Formula & Space group & System & Theory & Remark & Result \\
\hline
Ti3C2Si & P63/mmc & La substituting for Ti (6-fold site), 16.7% La & r2SCAN+rVV10 & - & DOS within ~0.4 eV of EF 0.255 states/eV per atom \\
SrMg2PtGe & I4mm & indium incorporated on the magnesium sublattice, 1 in 10 & r2SCAN+rVV10 & - & DOS within ~0.4 eV of EF 0.390 states/eV per atom \\
LaCu2F6 (010) & C2/m & 8.1 Å film & r²SCAN & - & average nearest-neighbor distance 1.973 Å; film thickness measured between the outermost atomic centers 7.080 Å; minimum interatomic distance 1.870 Å \\
Cd3ZnSe3Te & Cm & - & PET-OMat-S (machine-learned potential) & without LO-TO splitting & highest optical phonon frequency at Γ 182 cm^-1 \\
YPt9Ga2 & P4/mmm & neutral platinum vacancy (site 4 of 4), 24-atom cell, from the pure elements & TM & doubtful: it includes the strain energy of another functional's geometry & ΔEf 1.8 eV \\
Co2In2SnSb & Cm & - & PBEsol+DMFT & - & largest persistent d-electron local moment in the paramagnet 0.226 Bohr magnetons; largest equal-time local magnetic moment of any d shell 1.360 Bohr magnetons; quasiparticle mass enhancement 1.337 \\
Y2ScIn3Se6 & C2/m & Pb substituting for In (site 2 of 2), 1 in 12 & r2SCAN+rVV10 & - & substitutional energy 1.0 eV \\
ScZnIn (10-10) & P-62m & 6.6 Å film & GGA-PBEsol & - & electron work function 3.9 eV \\
HfTi4NbN6 & Pm & lead incorporated on the titanium sublattice (site 4 of 4), 1 in 8 & r²SCAN & - & DOS within ~0.4 eV of EF 0.360 states/eV per atom \\
Hf3Nb2Mo3C4 & P3m1 & tantalum incorporated on the niobium sublattice (next to 3 Hf, 3 Mo and 6 Nb), 16.7% Ta & HSE & - & DOS within ~0.4 eV of EF 0.521 states/eV per atom \\
TiNbGaC & P-6m2 & Hf substituting for Nb, 1 in 8 & r2SCAN+SOC & doubtful: it includes the strain energy of another functional's geometry & substitutional energy -0.3 eV \\
TlGaF6 & R-3 & neutral Tl vacancy, 32-atom cell & GGA-PBEsol & - & total magnetization of the cell 3 Bohr magnetons; largest local spin magnetic moment μ_spin 0.338 Bohr magnetons \\
In6P5As (100) & C2 & 6.3 Å film & r²SCAN & - & ionization potential (IP) 5.3 eV \\
Pd6HfGe4 & P-6m2 & - & HISS & - & V/N 16 A^3/atom \\
Ta2Pd9Au & P4/mmm & neutral palladium vacancy (site 4 of 4), 24-atom cell & GGA-PBEsol & - & DOS within ~0.4 eV of EF 0.360 states/eV per atom \\
TaNb2WS8 & Pmm2 & oxygen incorporated on the sulfur sublattice (next to 1 Nb and 2 Ta), 1 in 16 & HSE06+D3(BJ) & doubtful: it includes the strain energy of another functional's geometry & substitutional energy -1.6 eV \\